First-principles data

TaPtTe₅ in Cmcm, #63 by r²SCAN+rVV10 => density of states within about 0.4 eV of the Fermi level 0.250 states/eV per atom
Pt₃Ni₂CuAl₉ in P3m1, #156 by r2SCAN meta-GGA => density of states within about 0.4 eV of the Fermi level 0.194 states/eV per atom
CaPtPdGa₂ in I4̄m2, #119 by DFT (PBEsol) => density of states within about 0.4 eV of the Fermi level 0.437 states/eV per atom
Mg₂Fe₃P in R3̄m, #166 by r²SCAN+rVV10 (remark: not the ground state) => density of states within about 0.4 eV of the Fermi level 0.633 states/eV per atom, spin polarisation near the Fermi level -39.30 %, largest spin moment on one atom 2.250 μB
ordered BaMg₀.₅Zn₁.₅Si₂ in P4̄m2, #115, indium atom occupying a zinc lattice site (4-fold site), site fraction 1/12 by SG4 => density of states within about 0.4 eV of the Fermi level 0.243 states/eV per atom
Ta7Mo in Cmmm, Hf substituting for Ta (next to 8 Ta), 14.3% Hf by r2SCAN meta-GGA => density of states within about 0.4 eV of the Fermi level 1.149 states/eV per atom
Ti₆Cr₂C₃N₅ in P1, #1, oxygen atom occupying a nitrogen lattice site (site 4 of 5), site fraction 1/10 by DFT (PBEsol) => density of states within about 0.4 eV of the Fermi level 0.370 states/eV per atom, spin polarisation near the Fermi level -2.22 %, net spin moment of the cell 6.833 μB, largest spin moment on one atom 1.749 μB
Y₃VO₆ in R3̄, #148, chlorine atom occupying an oxygen lattice site (site 2 of 2), site fraction 1/24 by DFT (PBEsol) => density of states within about 0.4 eV of the Fermi level 0.347 states/eV per atom, spin polarisation near the Fermi level 99.97 %, net spin moment of the cell 9 μB, largest spin moment on one atom 1.760 μB
BaSr₄Ca₈ in C2/m, #12 by DFT-LDA => density of states within about 0.4 eV of the Fermi level 1.359 states/eV per atom
Hf2Zr4TiN7 in Cm by HSE06 hybrid DFT => density of states within about 0.4 eV of the Fermi level 0.291 states/eV per atom
Pd₃NiSn₆ in P2₁/c, #14, neutral tin self-interstitial, 40-atom supercell by r2SCAN meta-GGA => density of states within about 0.4 eV of the Fermi level 0.376 states/eV per atom
ordered Zr₀.₅Ti₀.₅AsTe₀.₇₅Se₀.₂₅ in C2, #5 by r2SCAN meta-GGA => density of states within about 0.4 eV of the Fermi level 0.218 states/eV per atom, energy of mixing from ZrTiAs2Te2 and ZrTiAs2Se2 in the Imm2 structure 16.67 meV/atom